We ran ωB97M-V//ωB97X-D3(BJ) on the gas-phase dissociation Ta(vinyl)Cl4⁻ → Ta(vinyl)Cl3 + Cl⁻ (remark: not checked against measurements) and found that its E_diss at 0 K is 2.51 eV.
We ran LAK on hcp hafnium metal (P6₃/mmc, no. 194) (structure optimized with r2SCAN) and found that its ρ₀λ product along a (constant mean free path approximation) is 15.2 ×10⁻¹⁶ Ω m², its ρ₀λ product along c (constant mean free path approximation) is 13.0 ×10⁻¹⁶ Ω m² and its resistivity scaling figure of merit ρλ (constant-λ approximation, from orientation-averaged σ) is 14.4 ×10⁻¹⁶ Ω m².
When a single Mo adatom on Co(10-10) is calculated with r2SCAN+rVV10 (remark: this method missed its lab check on barriers; functionals disagree on its spin), the activation energy for adatom hopping along the easiest direction is 0.047 eV, the adatom migration barrier for hopping in the second most favorable direction is 0.994 eV and the activation barrier for atomic exchange between the adatom and the surface layer is 0.773 eV.
We ran r2SCAN+rVV10 on MoCl5 adsorbed on a full inhibitor layer of butylphosphonic acid (bound by BuPO3H2 + OH* → PC4H10O3* + H2O; 3.3 per nm²) on a-HfO₂ slab with 6.7 surface OH per nm² (supercell area of 1.19 nm²) (remark: one patch of a glass that a learned potential made; the adsorbed precursor has a lower state, perhaps behind a barrier) and found that its d_min(Cl_molecule–O_inhibitor) is 3.07 Å, its z-position of the precursor Mo relative to the top heavy atom of the undisturbed layer is 1.5 Å and its sum of the Bader net atomic charges over the adsorbed molecule is -0.01 e.
When the reactant complex of the gas-phase reaction HfCpCl3 + cyclo[NHSiH2NHSiH2] → Hf(cyclo[NSiH2NHSiH2])Cl3 + CpH (singlet; second reactant: a molecular model of a silazane ring of two Si; surface modeled: silicon nitride) is calculated with ωB97X-D3(BJ), the net Hirshfeld charge on the first reactant moiety is -0.15 e.
When O on N's site in h-BN (P63/mmc) (at the measured lattice, charge 0, spin 1/2, about Cs symmetry, nucleus: N with 3 B at 1.44 Å, 3.16 Å from the atom with the most spin) is calculated with r2SCAN on HSE06 geometries (remark: in a test radical the isotropic part was over 25% off the all-electron value), the isotropic ¹⁴N hfcc is 11.9 MHz and the ¹⁴N anisotropic hyperfine constant b (A∥ = a + 2b) is 1.66 MHz.
When the reaction Ta(CH3O)3(NH)* → Ta(CH3O)2(NH)* + CH3O* on N-terminated ε-TaN(10-11) is calculated with harmonic transition-state theory on RPBE//rev-vdW-DF2, the log10(k_1/s⁻¹), forward step, T = 200 °C is 9.4, the log10(k_1/s⁻¹), forward step, T = 300 °C is 10.2, the log10(k_1/s⁻¹), forward step, T = 400 °C is 10.8 and the log10 of the reverse rate constant in s⁻¹ at 300 °C, per site at unit coverages is 0.7.
When Ru2Si (Pnma) (0.2 at.% excess Si) is calculated with RPBE + transition-state theory with r2SCAN vibrations (remark: the same calculation in r2SCAN missed its lab check on diffusion in compounds; a lower path may exist), the E_a of Si net-transport diffusivity (not tracer) at 300 °C, ∥ c is 2.16 eV, the log10 D_Si (cm²/s) at 100 °C, ∥ c, net transport, not tracer is -34.1, the log10 D_Si (cm²/s) at 300 °C, ∥ c, net transport, not tracer is -23.8 and the log10 D_Si (cm²/s) at 400 °C, ∥ c, net transport, not tracer is -21.0.
When electron-impact dissociative attachment of BiOCl gas forming BiO and Cl⁻ is calculated with PBE0-D3(BJ)//ωB97X-D3(BJ) (remark: not checked against measurements), the 0 K thermochemical limit for the reaction is -0.60 eV.
We ran B2GP-PLYP-D3(BJ)//ωB97X-D3(BJ) on electron-impact dissociative attachment of GeHBr₂ gas forming GeBr₂ and H⁻ (remark: not checked against measurements) and found that its 0 K thermochemical limit for the reaction is 0.78 eV.
When a C atom (bonded to 3 H and N; one of 2 alike) of intact adsorbed HNMe2 on bare (111)-oriented rhodium surface (coverage = 1.01/nm2) is calculated with r2SCAN ΔSCF on r2SCAN+rVV10 geometries (remark: not checked against measurements), the core-level C 1s binding-energy shift (relative to C bonded to 3 H and N in gaseous HNMe2, after adding the adsorbate-free surface's work function) is -0.68 eV, the initial-state part of the C 1s shift (relative to C bonded to 3 H and N in gaseous HNMe2, after adding the adsorbate-free surface's work function) is 1.83 eV and the final-state (screening) part of the C 1s shift (relative to C bonded to 3 H and N in gaseous HNMe2, after adding the adsorbate-free surface's work function) is -2.51 eV.
When the gas-phase reaction BH2(NEt2) → BH + HNEt2 is calculated with transition-state theory on ωB97M(2)//PBE0-D3(BJ) (remark: not checked against measurements; the saddle lies below the separated products; the program warned about an electronic state), the base-10 logarithm of the high-pressure limiting rate constant (in s⁻¹) at 200 °C is -38.3, the base-10 logarithm of the high-pressure limiting rate constant (in s⁻¹) at 300 °C is -28.5 and the base-10 logarithm of the high-pressure limiting rate constant (in s⁻¹) at 400 °C is -21.6.
When a Zn atom (bonded to 4 O; 3.79 Å from the defect) at interstitial H (charge -1; as H on metal; nearest metals In at 1.9 Å, In at 2.0 Å, In at 2.7 Å, Zn at 2.9 Å and In at 3.2 Å) in amorphous In-Ga-Zn oxide (In:Ga:Zn = 3:1:1) is calculated with LAK on r2SCAN geometries (remark: such values missed their lab check; a learned potential made the glass; usually not the lowest form at this charge; includes a lasting rearrangement of the glass), the C_Q(⁶⁷Zn) is 22.0 MHz.
We ran r²SCAN on an isolated 0.88 nm thick (110) slab of copper (Fm3̄m, no. 225) (7 ML, T = 300 K, I ∥ [001]) (remark: not checked against measurements) and found that its width-normalized ballistic conductance is 10.9 G₀/nm, its ballistic conductance per unit area is 0.955 ×10¹⁵ S/m², its ballistic conductance per unit area relative to bulk is 0.863 and its CRTA conductivity divided by the bulk value at identical τ is 0.760.
When YNiGe₃ (Cmmm, no. 65) (at the r2SCAN equilibrium geometry, lattice constants ordered a < c < b) is calculated with LAK + Boltzmann transport with a constant mean free path (remark: the same calculation in r2SCAN missed its lab check; a component's sign depends on the scattering that is assumed; so anisotropic that a polycrystal's value can lie far from the mean), the ordinary low-field Hall coefficient R_H for B ∥ a at 295 K (negative for electrons) is -0.537 ×10⁻¹⁰ m³/C, the low-field Hall coefficient R_0 for H ∥ b at T = 295 K is 5.07 ×10⁻¹⁰ m³/C, the normal Hall coefficient at 295 K in a weak magnetic field parallel to c (negative for n-type conduction) is -3.37 ×10⁻¹⁰ m³/C and the direction-averaged ordinary low-field Hall coefficient R_H at 295 K (negative for electrons) is 0.386 ×10⁻¹⁰ m³/C.
When W–O bond cleavage in WO₂(OH)-OWO₂OH (a cluster model of WO₃) by HF₂⁻ in aqueous solution (3 additional explicit water molecules, 1 M etchant, pathway in which the metal first binds the incoming group) is calculated with LC-ωPBE-D3(BJ)/SMD//B3LYP-D4 (remark: this method missed its lab check; the change with temperature is unreliable; rough, as its top isn't a saddle; the metal has fewer neighbors than in many solids, so may react far more easily than its film; the metal may hold too few waters; ωB97M-V's barriers on metals are below measured ones; forms with a further bridge, which can be much lower, were left out), the log10 of the per-bond transition state theory rate in s⁻¹ at 80 °C in 1 M etchant is 7.3.
When an O atom (bonded to 3 In and 1 Zn; 2.91 Å from the defect) at interstitial H (charge -1; as H on metal; nearest metals Zn at 1.8 Å, In at 1.9 Å, In at 2.8 Å, Zn at 3.1 Å and Ga at 3.3 Å) in a-In–Ga–Zn–O with cation ratio In:Ga:Zn = 3:1:2 is calculated with r²SCAN (remark: not checked against measurements; a learned potential made the glass; usually not the lowest form at this charge; without the cell's charged background, about 0.2 eV higher per unit of positive charge; with the core hole its sign may differ), the initial-state O 1s core-level binding energy shift relative to the O average in the defect-free film is -0.28 eV and the O 1s binding energy shift without final-state effects, relative to the same atom in the absence of the defect is -0.22 eV.
We ran ωB97M-V//r2SCAN+rVV10 on the reaction Al* + F* + SiI4(g) → AlI* + SiFI3(g) at a top Al atom (originally bonded to 4 F and 2 O) on AlOF in the amorphous phase (reconstructed surface, 1.39 nm² cell) (remark: not checked against measurements; one site of one small amorphous model) and found that its reaction energy of the ligand's uptake is -0.33 eV.
We ran B2GP-PLYP-D3(BJ)//ωB97X-D3(BJ) on the gas-phase ion-pair dissociation e⁻ + H₂S → SH⁺ + H⁻ + e⁻ (remark: not checked against measurements) and found that its 0 K thermochemical limit for the reaction is 13.51 eV.
When electron-impact dissociative attachment of C₂HF gas forming C₂H and F⁻ (parent molecule: fluoroacetylene) is calculated with CCSD(T)//ωB97X-D3(BJ) (remark: not checked against measurements), the 0 K thermochemical limit for the reaction is 2.18 eV.
When a dangling bond on a Ga atom back-bonded to two As and one O, near the interface between Al₂O₃ and In₀.₅Ga₀.₅As(001) terminated by cations (0.3 Å into the In0.5Ga0.5As from interface 2, the lower cation-terminated (001) face of In0.5Ga0.5As against Al2O3, Fermi level at the VBM of In0.5Ga0.5As, against H2 molecules) is calculated with HSE06 (remark: one site in one model; its depth differs with its charge; not checked against measurements), the formation energy relative to the H-passivated site (q = -1) is 1.64 eV.
When electron-impact cracking of SiHI gas to SiI⁺ + H + 2e⁻ is calculated with PBE0-D3(BJ)//ωB97X-D3(BJ) (remark: not checked against measurements), the 0 K thermochemical limit for the reaction is 10.22 eV.
We ran LAK on r2SCAN geometries on an In atom (bonded to 6 O; 3.21 Å from the defect) at interstitial H (charge -1; as H on metal; nearest metals In at 1.9 Å, In at 2.0 Å, In at 3.2 Å, In at 3.4 Å and In at 3.5 Å) in amorphous In-Ga oxide (In:Ga = 3:1) (remark: such values missed their lab check, which had only other elements; a learned potential made the glass; usually not the lowest form at this charge) and found that its nuclear quadrupole interaction constant C_Q(¹¹⁵In) is -146 MHz.
When atomic Br adsorbed on bare W(110) (coverage 0.88 per nm²) is calculated with RPBE (remark: the same calculation in r2SCAN+rVV10 missed its lab check), the adsorption energy E_ads (negative = exothermic) is -3.35 eV and the adsorption energy relative to ½ Br₂ is -2.23 eV.
When the Ru(CO)₃ + PH₃ dissociation channel of the isolated Ru(CO)₃(PH₃) molecule is calculated with r2SCAN-D4//ωB97X-D3(BJ) (remark: not checked against measurements), the dissociation energy at 0 K is 1.60 eV.
We ran r2SCAN on r2SCAN+rVV10 geometries on a surface Mo atom (bonded to 10 Mo, and to C of the adsorbate; level with the adsorbate-free surface's top heavy atom; one of 2 alike) beside the adsorbed product of the step Co(C5H5)(CO)* → Co(C5H5)* + CO* (earlier: CoCp(CO)2 dissociates at its bond to CO) on bare (110)-oriented molybdenum surface (coverage = 0.89/nm2) (remark: the product may have lower forms) and found that its net Bader charge of the molybdenum atom in the ground state is 0.30 e and its q_Bader(Mo) with the core hole (hole charge included) is -0.17 e.
We ran optB88-vdW//rev-vdW-DF2 on the reaction NbH(Cp)* → NbH* + (Cp)* on Si-terminated NbSi2(10-12) (remark: this method puts whole depositions too far uphill; the surface itself rearranges) and found that its energy change of the surface reaction, each species adsorbed on its own is 2.11 eV.
We ran ωB97M-V//r2SCAN+rVV10 on the reaction [C2H3O2]* + Ru(tmm)(CO)3 → [C2H3O2]Ru(tmm)(CO)2* + CO (Ru(tmm)(CO)3 = tricarbonyl(trimethylenemethane)ruthenium) at a full inhibitor layer of acetic acid (bound by AcOH + OH* → C2H3O2* + H2O; 3.4 per nm²) on a-SiO₂ slab with 4.1 surface OH per nm² (supercell area of 1.45 nm²) (remark: not checked against measurements; an unconfirmed saddle; one patch of a glass that a learned potential made; the slab has a lower form) and found that its energy of the transition state with respect to the separated reactants is 1.07 eV and its E_a from the adsorbed state is 1.73 eV.
We ran binary-encounter-Bethe (BEB) theory on Hartree-Fock orbitals with an ωB97M-V threshold on gaseous ZrPhCl3 (name: trichloro(phenyl)zirconium) (remark: not checked against measurements; Hartree-Fock's electronic state may differ from DFT's) and found that its electron-impact TICS at 10 eV is 0.182 Å², its electron-impact TICS at 12 eV is 0.891 Å², its electron-impact TICS at 15 eV is 3.21 Å², its electron-impact TICS at 20 eV is 8.88 Å², its electron-impact TICS at 30 eV is 16.7 Å² and its electron-impact TICS at 50 eV is 23.2 Å².
We ran RPBE on r2SCAN+rVV10 geometries on t-PbTiO₃(001) (space group P4mm) between Ir-terminated IrAl(001) electrodes in short circuit (17 cation layers, PbO-terminated, CsCl-type IrAl strained to match the film, abrupt interfaces, single domain) (remark: not checked against measurements; the electrode is strained by up to 8.3%; sensitive to the k-mesh) and found that its out-of-plane electric field in the film (negative when opposite to the polarization) is -0.1 MV/cm.
When an O atom (bonded to 2 In and 1 Zn; 3.10 Å from the defect) at an O vacancy (charge 0; the missing O was bonded to 1 In, 1 Ga and 2 Zn; nearest metals Ga at 1.7 Å, In at 1.8 Å, Zn at 1.9 Å, Zn at 2.8 Å and Zn at 2.9 Å) in a-In–Ga–Zn–O with cation ratio In:Ga:Zn = 5:1:6 is calculated with r²SCAN (remark: such values missed their lab check; a learned potential made the glass), the ¹⁷O QCC (C_Q) is 4.81 MHz and the EFG tensor asymmetry is 0.19.
When Mg_Co in CoSi(100) (Co/Si-terminated, site depth 3.0 Å) is calculated with BEEF-vdW on rescaled rev-vdW-DF2 geometries (remark: the same calculation in rev-vdW-DF2 missed its lab check on pure metals; the clean slab may be magnetic), the formation energy of substitutional Mg on the Co site, referenced to solid Mg and ferromagnetic solid Co is 1.91 eV.